Computed values

According to DFT-LDA, a (010)-oriented surface of marcasite-type iron diphosphide in Pnnm, no. 58 (thickness t = 16.8 Å) (remark: doubtful: it includes the strain energy of another functional's geometry) has a surface energy per unit area of 2.2 J/m2. At the GGA-PBE level, a (010)-oriented surface of Pd2Pt4Ge3 in Amm2, no. 38 (thickness t = 17.4 Å) (remark: doubtful: it includes the strain energy of another functional's geometry) shows a surface energy per unit area of 1.2 J/m2. Experiment gives SiO2 (amorphous) a mean surface energy of 0.26 J/m² (siloxane (Si-O-Si) surface). According to MACE-MPA-0 (machine-learned potential), a (100)-oriented surface of stishovite (silicon dioxide) (thickness t = 14.7 Å) has a surface energy per unit area of 1.0 J/m2. At the DFT-LDA level, a (010)-oriented surface of Bi3SbSeTe5 in Cm, no. 8 (thickness t = 4.3 Å) shows a surface energy per unit area of 0.4 J/m2. According to GGA-PBEsol, a (001)-oriented surface of B11 TiCu (thickness t = 5.9 Å) (remark: doubtful: it includes the strain energy of another functional's geometry) has a surface energy per unit area of 2.9 J/m2. According to GGA-PBEsol, a (001)-oriented surface of tricobalt tetraselenide in C2/m, no. 12 (thickness t = 15.8 Å) has a surface energy per unit area of 1.3 J/m2. At the r²SCAN level, a (010)-oriented surface of HfZrSi2 in Pmc21, no. 26 (thickness t = 15.7 Å) (remark: doubtful: it includes the strain energy of another functional's geometry) shows a surface energy per unit area of 2.4 J/m2. At the MEAM (force field) level, a (100)-oriented surface of Mn2Fe3 in C2/m, no. 12 (thickness t = 10.4 Å) shows a surface energy per unit area of 1.9 J/m2.